- polar Pca2₁ phase of HfO2 with 3.12 cat.% Ba and compensating vacancies on 1.56% of O sites, (001) film with εxx = εyy = +1% in the film plane, one quasirandom Hf31BaO63 supercell, monodomain, index 1 for the long axis, index 3 for the polarization direction relative to fluorite: PBEsol (remark: not checked against measurements) elastic stiffness C44 85 GPa, elastic stiffness C55 77 GPa, elastic stiffness C66 109 GPa
- polar orthorhombic (Pca21) Hf0.5Zr0.5O2 with Al on 3.12% of the cation sites and F on 1.56% of the anion sites, stress-free, one quasi-random Zr16Hf15AlO63F cell, single domain, axis 1 the long one and 3 along the polarization as counted from fluorite: PBEsol (remark: not checked against measurements) elastic stiffness C44 83 GPa, elastic stiffness C55 82 GPa, elastic stiffness C66 119 GPa
- polar Pca2₁ phase of HfO2 with 3.12 cat.% Ca and compensating vacancies on 1.56% of O sites, (111) film with εxx = εyy = +3% in the film plane, one quasirandom Hf31CaO63 supercell, monodomain, index 1 for the long axis, index 3 for the polarization direction relative to fluorite: r²SCAN+rVV10 (remark: not checked against measurements) elastic stiffness C44 72 GPa, elastic stiffness C55 45 GPa, elastic stiffness C66 88 GPa
- Al,Y-codoped polar orthorhombic (Pca2_1) Hf0.5Zr0.5O2 with Al on 3.12% and Y on 3.12% of the cation sites and compensating vacancies on 1.56% of the O sites, zero external stress, one Hf15Zr15AlYO63 SQS supercell, one domain, index 1 for the long axis and 3 for the polar axis, pointing along P relative to fluorite: r2SCAN (remark: not checked against measurements) elastic stiffness C44 82 GPa, elastic stiffness C55 71 GPa, elastic stiffness C66 111 GPa
- polar Pca2₁ phase of ZrO2 with 6.25 cat.% Sc and compensating vacancies on 1.56% of O sites, (001) film with εxx = εyy = 0% in the film plane, one quasirandom Zr30Sc2O63 supercell, monodomain, index 1 for the long axis, index 3 for the polarization direction relative to fluorite: r2SCAN (remark: not checked against measurements) elastic stiffness C44 79 GPa, elastic stiffness C55 76 GPa, elastic stiffness C66 110 GPa
- polar Pca2₁ phase of ZrO2 with 3.12 cat.% Sr and compensating vacancies on 1.56% of O sites, (001) film with εxx = εyy = -2% in the film plane, one quasirandom Zr31SrO63 supercell, monodomain, index 1 for the long axis, index 3 for the polarization direction relative to fluorite: PBEsol (remark: not checked against measurements) elastic stiffness C44 82 GPa, elastic stiffness C55 86 GPa, elastic stiffness C66 123 GPa
- polar orthorhombic (Pca21) Hf0.5Zr0.5O2 with La on 6.25% of the cation sites and Ta on 6.25% of the cation sites, stress-free, one quasi-random Hf14Zr14La2Ta2O64 cell, single domain, axis 1 the long one and 3 along the polarization as counted from fluorite: LDA (remark: not checked against measurements) elastic stiffness C44 86 GPa, elastic stiffness C55 89 GPa, elastic stiffness C66 127 GPa
- Hf0.5Zr0.5O2 (polar orthorhombic, Pca2_1) with La on 6.25% of cation sites and O-site vacancies of which 1.56% of O sites are compensating and 3.12% uncompensated, zero external stress, one Hf15Zr15La2O61 SQS supercell, one domain, index 1 for the long axis and 3 for the polar axis, pointing along P relative to fluorite: r²SCAN+rVV10 (remark: not checked against measurements) elastic stiffness C44 88 GPa, elastic stiffness C55 81 GPa, elastic stiffness C66 112 GPa
- orthorhombic Pca2_1 Hf0.5Zr0.5O2 doped with Ge on 6.25% of the cation sites, with uncompensated vacancies on 1.56% of the O sites, zero external stress, one Hf15Zr15Ge2O63 SQS supercell, one domain, index 1 for the long axis and 3 for the polar axis, pointing along P relative to fluorite: LDA (remark: not checked against measurements) elastic stiffness C44 78 GPa, elastic stiffness C55 83 GPa, elastic stiffness C66 117 GPa
- polar Pca2₁ phase of ZrO2 with 3.12 cat.% Ba and compensating vacancies on 1.56% of O sites, (111) film with εxx = εyy = +2% in the film plane, one quasirandom Zr31BaO63 supercell, monodomain, index 1 for the long axis, index 3 for the polarization direction relative to fluorite: r2SCAN (remark: not checked against measurements) elastic stiffness C44 74 GPa, elastic stiffness C55 54 GPa, elastic stiffness C66 88 GPa
- W-doped polar orthorhombic (Pca2_1) HfO2 with W on 12.5% of the cation sites and compensating vacancies on 6.25% of the cation sites, zero external stress, one Hf26W4O64 SQS supercell, one domain, index 1 for the long axis and 3 for the polar axis, pointing along P relative to fluorite: LDA (remark: not checked against measurements) elastic stiffness C44 75 GPa, elastic stiffness C55 70 GPa, elastic stiffness C66 110 GPa
- Y,Sc-codoped polar orthorhombic (Pca2_1) HfO2 with Y on 3.12% and Sc on 3.12% of the cation sites and compensating vacancies on 1.56% of the O sites, zero external stress, one Hf30YScO63 SQS supercell, one domain, index 1 for the long axis and 3 for the polar axis, pointing along P relative to fluorite: LDA (remark: not checked against measurements) elastic stiffness C44 89 GPa, elastic stiffness C55 92 GPa, elastic stiffness C66 130 GPa
- polar Pca2₁ phase of HfO2 with 6.25 cat.% La and compensating vacancies on 1.56% of O sites, (001) film with εxx = εyy = -1% in the film plane, one quasirandom Hf30La2O63 supercell, monodomain, index 1 for the long axis, index 3 for the polarization direction relative to fluorite: r²SCAN+rVV10 (remark: not checked against measurements) elastic stiffness C44 94 GPa, elastic stiffness C55 91 GPa, elastic stiffness C66 129 GPa
- polar Pca2₁ phase of ZrO2 with 18.8 cat.% Cr and compensating vacancies on 4.69% of O sites, zero external stress, one Zr26Cr6O61 SQS supercell, one domain, index 1 for the long axis and 3 for the polar axis, pointing along P relative to fluorite: HSE06 (remark: not checked against measurements; the polar phase is strongly distorted) elastic stiffness C44 75 GPa, elastic stiffness C55 36 GPa, elastic stiffness C66 82 GPa
- polar Pca2₁ phase of Hf0.5Zr0.5O2 with 6.25 cat.% Y and compensating vacancies on 1.56% of O sites, (111) film with εxx = εyy = +3% in the film plane, one quasirandom Hf15Zr15Y2O63 supercell, monodomain, index 1 for the long axis, index 3 for the polarization direction relative to fluorite: LDA (remark: not checked against measurements) elastic stiffness C44 72 GPa, elastic stiffness C55 44 GPa, elastic stiffness C66 81 GPa
- polar orthorhombic (Pca21) HfO2 with Ce on 6.25% of the cation sites, (111) film at +2% biaxial strain, one quasi-random Hf30Ce2O64 cell, single domain, axis 1 the long one and 3 along the polarization as counted from fluorite: PBEsol (remark: not checked against measurements) elastic stiffness C44 81 GPa, elastic stiffness C55 66 GPa, elastic stiffness C66 108 GPa
- Al,Sc-codoped polar orthorhombic (Pca2_1) HfO2 with Al on 6.25% and Sc on 6.25% of the cation sites and compensating vacancies on 3.12% of the O sites, zero external stress, one Hf28Al2Sc2O62 SQS supercell, one domain, index 1 for the long axis and 3 for the polar axis, pointing along P relative to fluorite: PBEsol (remark: not checked against measurements) elastic stiffness C44 47 GPa, elastic stiffness C55 38 GPa, elastic stiffness C66 71 GPa
- orthorhombic Pca2_1 Hf0.5Zr0.5O2 doped with Si on 6.25% of the cation sites, with uncompensated vacancies on 3.12% of the O sites, zero external stress, one Hf15Zr15Si2O62 SQS supercell, one domain, index 1 for the long axis and 3 for the polar axis, pointing along P relative to fluorite: HSE06 (remark: not checked against measurements; the polar phase is strongly distorted) elastic stiffness C44 78 GPa, elastic stiffness C55 13 GPa, elastic stiffness C66 83 GPa
- tin-doped ZrO2 in the polar Pca2_1 phase, Sn on 12.5% of cation sites, zero external stress, one Zr28Sn4O64 SQS supercell, one domain, index 1 for the long axis and 3 for the polar axis, pointing along P relative to fluorite: LDA (remark: not checked against measurements) elastic stiffness C44 86 GPa, elastic stiffness C55 83 GPa, elastic stiffness C66 124 GPa
- polar orthorhombic (Pca21) Hf0.5Zr0.5O2 with Mg on 3.12% of the cation sites and compensating vacancies on 1.56% of the O sites, (001) film at -3% biaxial strain, one quasi-random Zr16Hf15MgO63 cell, single domain, axis 1 the long one and 3 along the polarization as counted from fluorite: r2SCAN (remark: not checked against measurements) elastic stiffness C44 89 GPa, elastic stiffness C55 97 GPa, elastic stiffness C66 143 GPa
- polar o-ZrO2 co-doped on the cation sublattice with Lu (3.12%) and Nb (3.12%), zero external stress, one Zr30LuNbO64 SQS supercell, one domain, index 1 for the long axis and 3 for the polar axis, pointing along P relative to fluorite: r²SCAN+rVV10 (remark: not checked against measurements) elastic stiffness C44 87 GPa, elastic stiffness C55 89 GPa, elastic stiffness C66 125 GPa
- cerium-doped Hf0.5Zr0.5O2 in the polar Pca2_1 phase, Ce on 25% of cation sites, zero external stress, one Hf12Zr12Ce8O64 SQS supercell, one domain, index 1 for the long axis and 3 for the polar axis, pointing along P relative to fluorite: PBEsol (remark: not checked against measurements) elastic stiffness C44 70 GPa, elastic stiffness C55 65 GPa, elastic stiffness C66 92 GPa
- polar Pca2₁ phase of ZrO2 with 6.25 cat.% Mn and compensating vacancies on 3.12% of O sites, zero external stress, one Zr30Mn2O62 SQS supercell, one domain, index 1 for the long axis and 3 for the polar axis, pointing along P relative to fluorite: r²SCAN+rVV10 (remark: not checked against measurements) elastic stiffness C44 75 GPa, elastic stiffness C55 73 GPa, elastic stiffness C66 105 GPa
- polar orthorhombic (Pca21) ZrO2 with Si on 6.25% of the cation sites, (001) film at -3% biaxial strain, one quasi-random Zr30Si2O64 cell, single domain, axis 1 the long one and 3 along the polarization as counted from fluorite: r2SCAN (remark: not checked against measurements) elastic stiffness C44 85 GPa, elastic stiffness C55 92 GPa, elastic stiffness C66 120 GPa